{"compound": "F-bearing amorphous SiO2, rearranged", "system": "one impact of a neutral 5 eV Cl atom, incident along the normal, on a line that passes 0.56 Å from F 1.4 Å below the top and 0.92 Å from Si 2.3 Å below the top, slab at 0 K, depths below the host's highest atom, negative above it", "method": "r2SCAN molecular dynamics", "remark": "the total energy wasn't well conserved; one trajectory, not a mean; a learned potential made the glass", "kinetic energy of the slab (at 124.2 fs) [eV]": 1.45, "kinetic energy of the slab (at 166.2 fs) [eV]": 1.54, "kinetic energy of the slab (at 250.2 fs) [eV]": 1.50, "kinetic energy of the slab (at 280.2 fs) [eV]": 1.56, "kinetic energy of the slab (at 304.2 fs) [eV]": 1.47, "kinetic energy of the slab (at 352.2 fs) [eV]": 1.28}
{"compound": "fluorinated (-111) facet of m-HfO2 carrying 18.3 F per nm²", "system": "one impact of a neutral 25 eV Ar atom, incident along the normal, on a line that passes 1.88 Å from F 1.8 Å above the top and 1.18 Å from F 1.2 Å above the top, slab at 0 K, depths below the host's highest atom, negative above it", "method": "r2SCAN molecular dynamics", "remark": "the total energy wasn't well conserved; one trajectory, not a mean", "kinetic energy of the slab (at 37.9 fs) [eV]": 11.07, "kinetic energy of the slab (at 71.5 fs) [eV]": 10.04, "kinetic energy of the slab (at 130.7 fs) [eV]": 7.88, "kinetic energy of the slab (at 157.1 fs) [eV]": 8.39, "kinetic energy of the slab (at 184.1 fs) [eV]": 7.90, "kinetic energy of the slab (at 237.9 fs) [eV]": 9.03}
{"compound": "clean Cu(111)", "system": "one impact of a neutral 25 eV Cl atom, incident along the normal, on a line that passes 0.71 Å from Cu at the top and 1.90 Å from Cu at the top, slab at 0 K, depths below the host's highest atom, negative above it", "method": "r2SCAN molecular dynamics", "remark": "one trajectory, not a mean", "kinetic energy of the slab (at 511.8 fs) [eV]": 4.45}
{"compound": "(0001) surface of β-Si3N4 bearing 6.0 Si-H and 6.0 NH per nm²", "system": "one impact of a neutral 50 eV Ar atom, incident along the normal, on a line that passes 0.10 Å from H 0.6 Å above the top and 0.53 Å from N 0.2 Å below the top, slab at 0 K, depths below the host's highest atom, negative above it", "method": "r2SCAN molecular dynamics", "remark": "one trajectory, not a mean", "kinetic energy of the slab (at 0.8 fs) [eV]": 0.00, "kinetic energy of the slab (at 5 fs) [eV]": 0.00, "kinetic energy of the slab (at 9.2 fs) [eV]": 0.03, "kinetic energy of the slab (at 13.4 fs) [eV]": 1.35, "kinetic energy of the slab (at 16.6 fs) [eV]": 5.99, "kinetic energy of the slab (at 18.1 fs) [eV]": 7.35}
{"compound": "bare Mo(110)", "system": "one impact of a neutral 25 eV Ne atom, incident along the normal, on a line that passes 0.87 Å from Mo at the top and 0.84 Å from Mo 2.1 Å below the top, slab at 0 K, depths below the host's highest atom, negative above it", "method": "r2SCAN molecular dynamics", "remark": "one trajectory, not a mean", "kinetic energy of the slab (at 33.5 fs) [eV]": 7.58, "kinetic energy of the slab (at 45.8 fs) [eV]": 5.57, "kinetic energy of the slab (at 51.4 fs) [eV]": 5.08, "kinetic energy of the slab (at 57 fs) [eV]": 5.24, "kinetic energy of the slab (at 68.1 fs) [eV]": 4.88, "kinetic energy of the slab (at 112.5 fs) [eV]": 2.82}
{"compound": "initially bare TiN(100), after 2.8 exchanges per nm² of N for 3 Cl", "system": "one impact of a neutral 25 eV Ar atom, incident along the normal, aimed at a point 0.1 Å from the highest Ti atom, on a line that passes 0.10 Å from Ti at the top and 0.09 Å from N 1.9 Å below the top, slab at 0 K, depths below the host's highest atom, negative above it", "method": "r2SCAN molecular dynamics", "remark": "one trajectory, not a mean", "kinetic energy of the slab (at 48.5 fs) [eV]": 8.31, "kinetic energy of the slab (at 64.8 fs) [eV]": 8.37, "kinetic energy of the slab (at 81.5 fs) [eV]": 8.06, "kinetic energy of the slab (at 98.2 fs) [eV]": 11.01, "kinetic energy of the slab (at 115.1 fs) [eV]": 9.99, "kinetic energy of the slab (at 131.9 fs) [eV]": 10.59}
{"compound": "freestanding 1L h-BN", "system": "one impact of a neutral 5 eV H atom, incident along the normal, on a line that passes 0.71 Å from B at the top and 0.73 Å from N at the top, slab at 0 K, depths below the host's highest atom, negative above it", "method": "r2SCAN molecular dynamics", "remark": "one trajectory, not a mean", "kinetic energy of the slab (at 0.3 fs) [eV]": 0.00, "kinetic energy of the slab (at 2.3 fs) [eV]": 0.00, "kinetic energy of the slab (at 4.4 fs) [eV]": 0.00, "kinetic energy of the slab (at 6.7 fs) [eV]": 0.06, "kinetic energy of the slab (at 8.5 fs) [eV]": 0.37, "kinetic energy of the slab (at 11.5 fs) [eV]": 0.95}
{"compound": "adsorbate-free Si0.5Ge0.5(100) with p(2×2) dimer buckling", "system": "one impact of a neutral 50 eV Ar atom, incident along the normal, aimed at a point 0.1 Å from the highest Si atom, on a line that passes 0.10 Å from Si 0.9 Å below the top and 1.97 Å from Ge 3.1 Å below the top, slab at 0 K, depths below the host's highest atom, negative above it", "method": "r2SCAN molecular dynamics", "remark": "one trajectory, not a mean", "kinetic energy of the slab (at 31.1 fs) [eV]": 39.46, "kinetic energy of the slab (at 55.5 fs) [eV]": 31.17, "kinetic energy of the slab (at 109.6 fs) [eV]": 19.36, "kinetic energy of the slab (at 160.9 fs) [eV]": 14.93, "kinetic energy of the slab (at 228.9 fs) [eV]": 10.30, "kinetic energy of the slab (at 288.9 fs) [eV]": 11.21}